Calculated properties

r2SCAN+rVV10 run on silicon (001) (clean, 2x1 reconstruction), band of the wag of PH2 bonded to Si (one mode per cell) at the reacting site after the step PH3(g) → PH2* + H* (at the two atoms of one dimer (bare Si and bare Si)), cell area 2.4 nm² (remark: not checked against measurements; this method's intensities are noisy on Si and Ge, and weak ones by twofold or more; the product may have lower forms) finished: infrared band strength per cell for out-of-plane polarisation = 1.3 km/mol
PBEsol run on α-cristobalite SiO2(101) with 4.9 single silanols per nm², band of the rock of CH3 bonded to O (2 modes per cell) at the reacting site after the step O-H* + Hf(MeCp)2Me(OMe) → O-Hf(MeCp)2(OMe)* + CH4, 1.6 nm² cell (remark: not checked against measurements; the product may have lower forms; rough, from few k-points) finished: IR intensity per cell summed over both in-plane directions = 13 km/mol
r2SCAN+rVV10 run on β-Si3N4(0001) with surface densities of 6.0 nm⁻² for NH2 and 6.0 nm⁻² for NH, band of the C-C stretch of CH bonded to two C and Hf (mixed with the bend of CH bonded to two C and Hf; the highest in wavenumber of 3 such; one mode per cell) at the reacting site after the step N-H* + Hf(MeCp)2Me(OMe) → N-Hf(MeCp)2(OMe)* + CH4, cell area 1.5 nm² (remark: not checked against measurements; the product may have lower forms) finished: infrared band strength per cell for out-of-plane polarisation = 0.6 km/mol